Calculated properties

Task: estimate the PBEsol result for gallium-site zinc in Zr$_{4}$GaGe$_{7}$ (C2) (1/4 substitution).
Answer: near-Fermi-level density of states (DOS, window half-width ≈ 0.4 eV) 0.244 states/eV per atom

Task: estimate the HSE06 result for a neutral vacant nitrogen site (site 1 of 2) in Nb$_{2}$CN (P-6m2) (simulation box of 48 atoms).
Answer: near-Fermi-level density of states (DOS, window half-width ≈ 0.4 eV) 0.365 states/eV per atom

Task: estimate the rVV10 result for a neutral technetium antisite on the chlorine site in TcF$_{2}$Cl$_{2}$ (Cmmm) (simulation box of 30 atoms).
Answer: near-Fermi-level density of states (DOS, window half-width ≈ 0.4 eV) 0.811 states/eV per atom

Q: What does rev-vdW-DF2 give for nitrogen-site chlorine in BaPdN (P4$_{2}$/mmc) (1/8 substitution)?
A: The near-Fermi-level density of states (DOS, window half-width ≈ 0.4 eV) is 0.463 states/eV per atom.

Q: What does r2SCAN give for a neutral Ne interstitial in RaCoTeO6 (P312) (27-atom cell)?
A: The near-Fermi-level density of states (DOS, window half-width ≈ 0.4 eV) is 0.308 states/eV per atom, the spin polarisation in the vicinity of the Fermi level is -97.82 %, the net spin magnetization integrated over the cell is 2.999 μ_B and the maximum local spin moment is 0.716 μ_B.

Q: What does optB88-vdW give for Ta$_{5}$Ti$_{3}$Si$_{8}$ (Cm)?
A: The near-Fermi-level density of states (DOS, window half-width ≈ 0.4 eV) is 0.533 states/eV per atom.

Task: estimate the PBEsol result for a neutral vacant zinc site (next to 10 Zn) in YNiZn$_{11}$ (P-1) (simulation box of 26 atoms).
Answer: near-Fermi-level density of states (DOS, window half-width ≈ 0.4 eV) 0.406 states/eV per atom

Q: What does HSE06 give for B2 MoW (Pm-3m)?
A: The near-Fermi-level density of states (DOS, window half-width ≈ 0.4 eV) is 0.380 states/eV per atom.